Computed values

| Compound | Space group | Case | Theory | Remark | Result |
|---|---|---|---|---|---|
| single-layer WSe2/Pt3Sn (111) | - | - | r2SCAN+rVV10 with HSE06 band edges | this method failed a lab check: a barrier's change between two contacts, against spectra | barrier height Φ_Bn 0.973 eV; barrier height Φ_Bp 0.777 eV |
| CdZn4S5 | I-4 | (210) surface | r2SCAN meta-GGA | - | E_surf 0.52 J/m^2 |